Computed values

[r²SCAN] TaNbRh6 (space group P4/mmm): density = 12.78 g/cm³, mean distance to the nearest neighbour = 2.736 Å, mean distance from Ta to its 12 nearest neighbours = 2.736 Å, mean distance from Nb to its 12 nearest neighbours = 2.736 Å
[HSE] Sn2SiTe3S (space group Cm, #8): density = 4.398 g/cm³, mean distance to the nearest neighbour = 2.442 Å, lattice constant a = 10.54 Å, lattice constant b = 8.301 Å, lattice constant c = 6.511 Å, β of the conventional cell = 115.7 °
[r²SCAN] BaSrCu6O8 (space group Immm, #71): density = 5.409 g/cm³, mean distance to the nearest neighbour = 2.021 Å, lattice constant a = 5.487 Å, lattice constant b = 7.517 Å, lattice constant c = 10.93 Å, mean distance from Ba to its 8 nearest neighbours = 2.797 Å
[GGA-PBEsol] ZnHgIn8Sb8Se2 (space group Cm): density = 5.824 g/cm³, mean distance to the nearest neighbour = 2.732 Å, lattice constant a = 36.81 Å, lattice constant b = 4.590 Å, lattice constant c = 7.842 Å, β of the conventional cell = 94.45 °
[r²SCAN] Ba3SrBi4O10 (space group Pmc21, #26): density = 6.555 g/cm³, mean distance to the nearest neighbour = 2.196 Å, lattice constant a = 6.390 Å, lattice constant b = 8.017 Å, lattice constant c = 14.79 Å, mean distance from Sr to its 6 nearest neighbours = 2.577 Å
[r²SCAN] Hf3ZrO2 (space group C2/m, #12): density = 11.84 g/cm³, mean distance to the nearest neighbour = 2.263 Å, lattice constant a = 10.19 Å, lattice constant b = 6.344 Å, lattice constant c = 7.645 Å, β of the conventional cell = 131.6 °
[GGA-PBEsol] Sn3Ge3Se3STe2 (space group Cm, #8): density = 6.036 g/cm³, mean distance to the nearest neighbour = 2.746 Å, lattice constant a = 18.20 Å, lattice constant b = 4.116 Å, lattice constant c = 8.317 Å, β of the conventional cell = 104.1 °
[r²SCAN] Mg3Zn5S3O2SeTe2 (space group Pmm2, #25): density = 4.359 g/cm³, mean distance to the nearest neighbour = 2.240 Å, lattice constant a = 3.905 Å, lattice constant b = 7.769 Å, lattice constant c = 10.82 Å, mean distance from Zn to its nearest neighbour = 2.111 Å
[r²SCAN] Pt2Al (space group Pnma, #62): density = 15.81 g/cm³, mean distance to the nearest neighbour = 2.549 Å, lattice constant a = 5.413 Å, lattice constant b = 4.076 Å, lattice constant c = 7.941 Å, mean distance from Pt to its 12 nearest neighbours = 2.785 Å
[r²SCAN] Hf2NiSi2 (space group P4/mbm, #127): density = 10.10 g/cm³, mean distance to the nearest neighbour = 2.480 Å, lattice constant a = 6.179 Å, lattice constant c = 4.065 Å, mean distance from Hf to its 15 nearest neighbours = 2.976 Å
[r²SCAN] Fe3S4 (space group P63/m, #176): density = 3.950 g/cm³, mean distance to the nearest neighbour = 2.375 Å, lattice constant a = 9.086 Å, lattice constant c = 3.478 Å, mean distance from Fe to its 8 nearest neighbours = 2.575 Å [measured: Fe3S4 (greigite, Fd-3m): density 4.05 g/cm³ (given as specific gravity)]
[GGA-PBEsol] Th3NpO4Se4 (space group I4mm): density = 9.958 g/cm³, mean distance to the nearest neighbour = 2.591 Å, lattice constant a = 5.596 Å, lattice constant c = 13.98 Å, mean distance from Np to its 4 nearest neighbours = 2.340 Å, mean distance from Th to its 4 nearest neighbours = 2.384 Å
[GGA-PBEsol] Li2Sr2AsP (space group Pmc21, #26): density = 3.744 g/cm³, mean distance to the nearest neighbour = 2.777 Å, lattice constant a = 4.425 Å, lattice constant b = 7.925 Å, lattice constant c = 7.464 Å, mean distance from As to its 9 nearest neighbours = 2.976 Å
[HSE] Ba2SrCaS4 (space group P2/m): density = 3.801 g/cm³, mean distance to the nearest neighbour = 3.019 Å, lattice constant a = 7.512 Å, lattice constant b = 4.338 Å, lattice constant c = 7.540 Å, β of the conventional cell = 109.4 °
[r²SCAN] Hf8B5C3 (space group I4/mmm, #139): density = 11.78 g/cm³, mean distance to the nearest neighbour = 2.352 Å, lattice constant a = 6.717 Å, lattice constant c = 9.484 Å, mean distance from C to its 6 nearest neighbours = 2.357 Å, mean distance from B to its 6 nearest neighbours = 2.384 Å
[r²SCAN] Zr4Ta2NbVGe4 (space group C2/m): density = 8.836 g/cm³, mean distance to the nearest neighbour = 2.730 Å, lattice constant a = 5.418 Å, lattice constant b = 14.87 Å, lattice constant c = 5.419 Å, β of the conventional cell = 91.05 °
[r²SCAN] BaCa3Rh8In4 (space group R-3m): density = 6.774 g/cm³, mean distance to the nearest neighbour = 2.700 Å, lattice constant a = 9.232 Å, lattice constant c = 15.35 Å, mean distance from Ba to its 2 nearest neighbours = 2.942 Å, mean distance from Ca to its 2 nearest neighbours = 2.737 Å
[r²SCAN] YLu7N4Bi4 (space group I-42m, #121): density = 10.34 g/cm³, mean distance to the nearest neighbour = 2.452 Å, lattice constant a = 6.305 Å, lattice constant c = 17.83 Å, mean distance from Y to its nearest neighbour = 2.356 Å, mean distance from Lu to its nearest neighbour = 2.231 Å
[r²SCAN] Hg4S2SeTe (space group Amm2): density = 7.603 g/cm³, mean distance to the nearest neighbour = 2.630 Å, lattice constant a = 4.359 Å, lattice constant b = 8.723 Å, lattice constant c = 12.33 Å, mean distance from Hg to its 4 nearest neighbours = 2.672 Å
[GGA-PBEsol] CoIrIn4 (space group I422, #97): density = 10.42 g/cm³, mean distance to the nearest neighbour = 2.731 Å, mean distance from Ir to its 10 nearest neighbours = 2.741 Å, mean distance from Co to its 10 nearest neighbours = 2.741 Å
[r²SCAN] TiVS4 (space group I41md, #109): density = 3.402 g/cm³, mean distance to the nearest neighbour = 2.303 Å, lattice constant a = 8.184 Å, lattice constant c = 6.618 Å, mean distance from Ti to its 6 nearest neighbours = 2.395 Å, mean distance from V to its 6 nearest neighbours = 2.346 Å
[GGA-PBEsol] Sc4Zr3TiCo8 (space group Pm-3m, #221): density = 6.903 g/cm³, mean distance to the nearest neighbour = 2.636 Å, lattice constant a = 6.162 Å, mean distance from Ti to its 8 nearest neighbours = 2.604 Å, mean distance from Zr to its 8 nearest neighbours = 2.690 Å
[GGA-PBEsol] Mn2Au10AlIn (space group I4/mmm, #139): density = 14.73 g/cm³, lattice constant c = 15.32 Å, mean distance from In to its 8 nearest neighbours = 2.749 Å, mean distance from Al to its 8 nearest neighbours = 2.687 Å
[r²SCAN] BaLaMg5Si3 (space group Imm2, #44): density = 3.330 g/cm³, mean distance to the nearest neighbour = 2.800 Å, lattice constant a = 6.390 Å, lattice constant b = 6.390 Å, lattice constant c = 23.55 Å, mean distance from La to its 12 nearest neighbours = 3.482 Å